Computed values

gas-phase dissociative ionization e⁻ + GeMe3(OSiMe3) → GeMe3 + OSiMe3⁺ (rearranged) + 2 e⁻ by PBE0-D3(BJ)//ωB97X-D3(BJ) (remark: not checked against measurements) => thermochemical threshold energy at 0 K 10.64 eV
gas-phase ion-pair formation e⁻ + V(OMe)2 → V(OMe)⁺ + OCH3⁻ + e⁻ by B2GP-PLYP-D3(BJ)//ωB97X-D3(BJ) (remark: not checked against measurements) => thermochemical threshold energy at 0 K 9.79 eV
gas-phase dissociative electron attachment e⁻ + S(OH)(OiPr) → S(OiPr) + OH⁻ by B2GP-PLYP-D3(BJ)//ωB97X-D3(BJ) (remark: not checked against measurements) => thermochemical threshold energy at 0 K 1.24 eV
the gas-phase dissociative ionization e⁻ + Zn(tBu) → Zn⁺ + tBu + 2 e⁻ by B2GP-PLYP-D3(BJ)//ωB97X-D3(BJ) (remark: not checked against measurements) => thermochemical threshold energy at 0 K 9.56 eV
the gas-phase dissociative electron attachment e⁻ + Zr(vinyl)4 → Zr(vinyl)3⁻ (rearranged) + C2H3 by ωB97M-V//ωB97X-D3(BJ) (remark: not checked against measurements; a ground state's spin is unsure) => thermochemical threshold energy at 0 K 2.90 eV
gas-phase dissociative ionization e⁻ + V(O)Me3 → V(O)Me2 + CH3⁺ + 2 e⁻ by B2GP-PLYP-D3(BJ)//ωB97X-D3(BJ) (remark: not checked against measurements) => thermochemical threshold energy at 0 K 12.48 eV
gas-phase dissociative ionization e⁻ + (CH2SiH2)3 → C3H11Si3⁺ (SMILES [CH]1[SiH2]C[SiH2]C[SiH2]1) (rearranged) + H + 2 e⁻, parent molecule: 1,3,5-trisilacyclohexane by PBE0-D3(BJ)//ωB97X-D3(BJ) (remark: not checked against measurements) => thermochemical threshold energy at 0 K 9.85 eV
dissociative electron attachment to gas-phase VO(OH) yielding O⁻ and V(OH) by PBE0-D3(BJ)//ωB97X-D3(BJ) (remark: not checked against measurements) => thermochemical threshold energy at 0 K 4.77 eV
gas-phase dissociative electron attachment e⁻ + SeH(vinyl) → Se(vinyl) + H⁻ by PBE0-D3(BJ)//ωB97X-D3(BJ) (remark: not checked against measurements) => thermochemical threshold energy at 0 K 2.42 eV
gas-phase dissociative ionization e⁻ + FeCp(CO)2 → FeCp(CO)⁺ + CO + 2 e⁻ by B2GP-PLYP-D3(BJ)//ωB97X-D3(BJ) (remark: not checked against measurements; spin-contaminated; a ground state's spin is unsure) => thermochemical threshold energy at 0 K 9.11 eV
gas-phase dissociative electron attachment e⁻ + TiCl2(NMe2)2 → TiCl2(NMe2) + NMe2⁻ by PBE0-D3(BJ)//ωB97X-D3(BJ) (remark: not checked against measurements) => thermochemical threshold energy at 0 K 2.64 eV
dissociative electron attachment to gas-phase CH3OO yielding O⁻ and OCH3, parent molecule: methylperoxyl radical by r²SCAN-D4//ωB97X-D3(BJ) (remark: not checked against measurements) => thermochemical threshold energy at 0 K 1.18 eV
gas-phase dissociative electron attachment e⁻ + Hdmamp → dmamp⁻ + H, parent molecule: 1-dimethylamino-2-methyl-2-propanol, dmamp: 1-dimethylamino-2-methyl-2-propoxyl radical by B2GP-PLYP-D3(BJ)//ωB97X-D3(BJ) (remark: not checked against measurements) => thermochemical threshold energy at 0 K 2.45 eV
gas-phase ion-pair formation e⁻ + BCl2(NEtMe) → BCl2⁻ + NEtMe⁺ (rearranged) + e⁻ by PBE0-D3(BJ)//ωB97X-D3(BJ) (remark: not checked against measurements) => thermochemical threshold energy at 0 K 9.27 eV
the gas-phase dissociative ionization e⁻ + Mg(EtCp)2 → Mg(EtCp)⁺ + EtCp + 2 e⁻ by PBE0-D3(BJ)//ωB97X-D3(BJ) (remark: not checked against measurements) => thermochemical threshold energy at 0 K 9.73 eV
gas-phase dissociative electron attachment e⁻ + MoO2Cl(OMe) → MoO2(OMe)⁻ + Cl by CCSD(T)//ωB97X-D3(BJ) (remark: not checked against measurements; some of this molecule's thresholds have a large triples correction) => thermochemical threshold energy at 0 K 2.42 eV
gas-phase reaction e + MoCl5(OH) → MoCl4(OH) + Cl⁺ + 2e by PBE0-D3(BJ)//ωB97X-D3(BJ) (remark: not checked against measurements) => thermochemical threshold energy at 0 K 14.26 eV
gas-phase reaction e + HfHCl3 → HfHCl2 + Cl⁺ + 2e by ωB97M-V//ωB97X-D3(BJ) (remark: not checked against measurements) => thermochemical threshold energy at 0 K 18.39 eV
the gas-phase dissociative electron attachment e⁻ + ZrCl3(NC4H8) → ZrCl3⁻ + NC4H8, ligand: pyrrolidino by ωB97M-V//ωB97X-D3(BJ) (remark: not checked against measurements; a ground state's spin is unsure) => thermochemical threshold energy at 0 K 2.37 eV
dissociative electron attachment to gas-phase NbCl4 yielding Cl⁻ and NbCl3 by r²SCAN-D4//ωB97X-D3(BJ) (remark: not checked against measurements) => thermochemical threshold energy at 0 K 0.68 eV
gas-phase dissociative ionization e⁻ + Nb(O)Me → NbMe + O⁺ + 2 e⁻ by B2GP-PLYP-D3(BJ)//ωB97X-D3(BJ) (remark: not checked against measurements) => thermochemical threshold energy at 0 K 21.45 eV
gas-phase DEA reaction HfCl4 + e⁻ → HfCl3⁻ + Cl by r²SCAN-D4//ωB97X-D3(BJ) (remark: not checked against measurements) => thermochemical threshold energy at 0 K 4.14 eV
dissociative electron attachment to gas-phase HfH2Cl2 yielding H⁻ and HfHCl2 by PBE0-D3(BJ)//ωB97X-D3(BJ) (remark: not checked against measurements) => thermochemical threshold energy at 0 K 2.59 eV
gas-phase dissociative ionization e⁻ + SnMe3(NH2) → SnMe2(NH2) + CH3⁺ + 2 e⁻ by r²SCAN-D4//ωB97X-D3(BJ) (remark: not checked against measurements) => thermochemical threshold energy at 0 K 12.69 eV